Computed values

PBEsol on HSE06 geometries gives a silver substitutional on hafnium (Ag_{Hf}) in monoclinic hafnium(IV) oxide (charge 0, spin 1/2, about C1 symmetry, nucleus: O with 3 Hf at 2.06 to 2.16 Å and 1 O at 2.36 Å, 2.36 Å from the atom with the most spin) a Fermi contact hyperfine coupling a_iso of ¹⁷O of -24.8 MHz, a ¹⁷O dipolar hyperfine coupling T (A∥ = a_iso + 2T) of -36.8 MHz, a ¹⁷O quadrupole coupling constant of -3.34 MHz and a local spin population from Voronoi analysis of 0.235 electrons.

r²SCAN on HSE06 geometries predicts that the yttrium–titanium complex (Y_{Zr}–Ti_{Hf}) in ordered Hf₀.₅Zr₀.₅O₂ (Pc) (polar orthorhombic phase, Hf and Zr in alternate (001) planes, charge 0, spin 1/2, about C1 symmetry, nucleus: O with 2 Hf at 2.07 to 2.12 Å, 1 Zr at 2.21 Å and 1 Y at 3.02 Å, 2.78 Å from the atom with the most spin) (remark: a lower, rearranged state exists; in a test radical the isotropic part was over 25% off the all-electron value) has a Fermi contact hyperfine coupling a_iso of ¹⁷O of -6.99 MHz and a ¹⁷O dipolar hyperfine coupling T (A∥ = a_iso + 2T) of -6.17 MHz.

HSE06 hybrid DFT gives the oxygen–zirconium complex (Oᵢ–Zr_{Si}) in alpha-quartz silicon(IV) oxide (P3₂21) (charge -1, spin 1/2, about C1 symmetry, nucleus: O with 2 Si at 1.59 to 1.62 Å, 2.57 Å from the atom with the most spin) a Fermi contact hyperfine coupling a_iso of ¹⁷O of -14.3 MHz, a ¹⁷O dipolar hyperfine coupling T (A∥ = a_iso + 2T) of -3.05 MHz, a ¹⁷O quadrupole coupling constant of -5.59 MHz, an EFG asymmetry (Vxx − Vyy)/Vzz of 0.02, a local spin population from Voronoi analysis of 0.017 electrons and a site-projected net spin of s character (PAW sphere) of 0.002 electrons.

PBEsol on HSE06 geometries predicts that the vacancy–fluorine complex (Vac_{Mg}–F_{O}) in magnesium monoxide (charge +1, spin 1, about Cs symmetry, nucleus: O with 6 Mg at 2.05 to 2.14 Å, 5.91 Å from the atom with the most spin) (remark: HSE06, which gave the structure, may spread the hole too far) has a Fermi contact hyperfine coupling a_iso of ¹⁷O of -0.56 MHz, a ¹⁷O dipolar hyperfine coupling T (A∥ = a_iso + 2T) of -3.16 MHz, a ¹⁷O quadrupole coupling constant of -0.62 MHz and a local spin population from Voronoi analysis of 0.040 electrons.

DD-PBE0 on HSE06 geometries gives Tc on Sn's site in rutile SnO2 (P42/mnm) (charge +2, spin 1/2, about D2h symmetry, nucleus: O with 3 Sn at 2.05 to 2.07 Å, 3.62 Å from the atom with the most spin, mean of 4 alike) a Fermi contact hyperfine coupling a_iso of ¹⁷O of -1.02 MHz, a ¹⁷O dipolar hyperfine coupling T (A∥ = a_iso + 2T) of -0.41 MHz, a ¹⁷O quadrupole coupling constant of 6.72 MHz and a local spin population from Voronoi analysis of 0.001 electrons.

PBEsol on HSE06 geometries gives the magnesium–fluorine complex (Mg_{Al}–F_{O}) in theta-aluminum(III) oxide (C2/m) (charge -1, spin 1/2, on the O site with 3 Al at a mean 1.83 Å and the Al site with 6 O at a mean 1.93 Å, about C1 symmetry, nucleus: O with 2 Al at 1.74 to 1.79 Å and 1 Mg at 1.99 Å, 3.46 Å from the atom with the most spin) (remark: this charge is never the stable one) a Fermi contact hyperfine coupling a_iso of ¹⁷O of -72.5 MHz, a ¹⁷O dipolar hyperfine coupling T (A∥ = a_iso + 2T) of -4.55 MHz, a ¹⁷O quadrupole coupling constant of -2.11 MHz and a local spin population from Voronoi analysis of 0.047 electrons.

r²SCAN on HSE06 geometries gives substitutional technetium on the gallium site in beta-gallia (C2/m) (charge +3, spin 1/2, on the Ga site with 4 O at a mean 1.84 Å, about Cs symmetry, nucleus: O with 1 Tc at 1.76 Å and 2 Ga at 1.97 to 2.23 Å, 1.76 Å from the atom with the most spin, mean of 2 alike) (remark: in a test radical the isotropic part was over 25% off the all-electron value) a Fermi contact hyperfine coupling a_iso of ¹⁷O of -7.83 MHz and a ¹⁷O dipolar hyperfine coupling T (A∥ = a_iso + 2T) of -14.4 MHz.

HSE06 hybrid DFT gives a ruthenium substitutional on titanium (Ru_{Ti}) in rutile titanium(IV) oxide (charge +2, spin 1, about C2 symmetry, nucleus: O with 1 Ru at 1.84 Å and 2 Ti at 2.12 to 2.13 Å, 1.84 Å from the atom with the most spin, mean of 2 alike) a Fermi contact hyperfine coupling a_iso of ¹⁷O of -0.34 MHz, a ¹⁷O dipolar hyperfine coupling T (A∥ = a_iso + 2T) of -10.8 MHz, a ¹⁷O quadrupole coupling constant of -3.08 MHz, an EFG asymmetry (Vxx − Vyy)/Vzz of 0.49, a local spin population from Voronoi analysis of 0.037 electrons and a p-projected spin magnetization within the atom's PAW sphere of 0.021 electrons.

HSE06 hybrid DFT predicts that the yttrium–nitrogen complex (Y_{Hf}–N_{O}) in hafnon (hafnium(IV) silicate) (charge 0, spin 1, about Cs symmetry, nucleus: O with 1 Si at 1.60 Å and 2 Hf at 2.12 to 2.27 Å, 2.7 Å from the atom with the most spin, mean of 2 alike) has a Fermi contact hyperfine coupling a_iso of ¹⁷O of -1.92 MHz, a ¹⁷O dipolar hyperfine coupling T (A∥ = a_iso + 2T) of -2.97 MHz, a local spin population from Voronoi analysis of 0.031 electrons, a site-projected net spin of s character (PAW sphere) of 0.001 electrons and a p-projected spin magnetization within the atom's PAW sphere of 0.028 electrons.

r²SCAN on HSE06 geometries predicts that the vacancy–strontium complex (Vac_{O}–Sr_{Zr}) in monoclinic zirconium(IV) oxide (P2₁/c) (charge +1, spin 1/2, on the O site with 3 Zr at a mean 2.09 Å, about C1 symmetry, nucleus: O with 3 Zr at 2.17 to 2.34 Å and 1 O at 2.24 Å, with the most spin) (remark: this charge is never the stable one; in a test radical the isotropic part was over 25% off the all-electron value) has a Fermi contact hyperfine coupling a_iso of ¹⁷O of -82.3 MHz and a ¹⁷O dipolar hyperfine coupling T (A∥ = a_iso + 2T) of -103 MHz.

HSE06 hybrid DFT predicts that Sn on La's site in hexagonal La2O3 (P-3m1) (charge 0, spin 1/2, about C3v symmetry, nucleus: O with 5 La at 2.42 to 2.83 Å, 3.21 Å from the atom with the most spin, mean of 3 alike) (remark: this charge is never the stable one) has a Fermi contact hyperfine coupling a_iso of ¹⁷O of -12.7 MHz, a ¹⁷O dipolar hyperfine coupling T (A∥ = a_iso + 2T) of -4.02 MHz, a ¹⁷O quadrupole coupling constant of 1.05 MHz, an EFG asymmetry (Vxx − Vyy)/Vzz of 0.13, a local spin population from Voronoi analysis of 0.035 electrons and a site-projected net spin of s character (PAW sphere) of 0.002 electrons.

PBEsol on HSE06 geometries predicts that Be on In's site in bixbyite In2O3 (Ia-3) (charge +1, spin 1, on the In site with 6 O at a mean 2.19 Å, about C1 symmetry, nucleus: O with 3 In at 2.14 to 2.27 Å, with the most spin, mean of 2 alike) (remark: a lower, rearranged state exists) has a Fermi contact hyperfine coupling a_iso of ¹⁷O of -12.2 MHz, a ¹⁷O dipolar hyperfine coupling T (A∥ = a_iso + 2T) of -44.4 MHz, a ¹⁷O quadrupole coupling constant of -7.10 MHz and a local spin population from Voronoi analysis of 0.608 electrons.

PBEsol on HSE06 geometries gives the zirconium–silicon complex (Zr_{Y}–Si_{Y}) in cubic yttrium sesquioxide (Ia-3) (charge +1, spin 1/2, on the Y site with 6 O at a mean 2.28 Å and the Y site with 6 O at a mean 2.28 Å, about C1 symmetry, nucleus: O with 1 Zr at 2.19 Å and 3 Y at 2.25 to 2.34 Å, 2.19 Å from the atom with the most spin) (remark: this charge is never the stable one) a Fermi contact hyperfine coupling a_iso of ¹⁷O of -8.49 MHz, a ¹⁷O dipolar hyperfine coupling T (A∥ = a_iso + 2T) of -2.10 MHz, a ¹⁷O quadrupole coupling constant of -1.07 MHz and a local spin population from Voronoi analysis of 0.043 electrons.

r²SCAN on HSE06 geometries predicts that a cadmium substitutional on germanium (Cd_{Ge}) in argutite (germanium(IV) oxide) (charge -1, spin 1/2, about D2h symmetry, nucleus: O with 2 Ge at 1.83 to 1.85 Å and 1 Cd at 2.07 Å, 2.07 Å from the atom with the most spin, mean of 4 alike) (remark: in a test radical the isotropic part was over 25% off the all-electron value) has a Fermi contact hyperfine coupling a_iso of ¹⁷O of -44.3 MHz and a ¹⁷O dipolar hyperfine coupling T (A∥ = a_iso + 2T) of -28.5 MHz.

PBEsol on HSE06 geometries predicts that the tungsten–lithium complex (W_{In}–Li_{Zn}) in indium gallium zinc oxide (P2/m) (Ga and Zn ordered in rows, charge +1, spin 1/2, on the In site with 6 O at a mean 2.19 Å, about C1 symmetry, nucleus: O with 1 W at 2.00 Å, 1 Zn at 2.06 Å and 2 In at 2.22 to 2.24 Å, 2.0 Å from the atom with the most spin) (remark: sensitive to the k-mesh) has a Fermi contact hyperfine coupling a_iso of ¹⁷O of -7.44 MHz, a ¹⁷O dipolar hyperfine coupling T (A∥ = a_iso + 2T) of -4.78 MHz, a ¹⁷O quadrupole coupling constant of -0.55 MHz and a local spin population from Voronoi analysis of 0.045 electrons.

HSE06 hybrid DFT gives a molybdenum substitutional on titanium (Mo_{Ti}) in tetragonal strontium titanium trioxide (charge +1, spin 1/2, about C1 symmetry, nucleus: O with 1 Ti at 1.93 Å, 1 Mo at 2.00 Å and 2 Sr at 2.70 to 2.76 Å, 2.0 Å from the atom with the most spin) (remark: some of the distortion may be the host's own) a Fermi contact hyperfine coupling a_iso of ¹⁷O of 0.73 MHz, a ¹⁷O dipolar hyperfine coupling T (A∥ = a_iso + 2T) of -5.98 MHz, a ¹⁷O quadrupole coupling constant of -1.93 MHz, an EFG asymmetry (Vxx − Vyy)/Vzz of 0.27, a local spin population from Voronoi analysis of 0.045 electrons and a p-projected spin magnetization within the atom's PAW sphere of 0.020 electrons.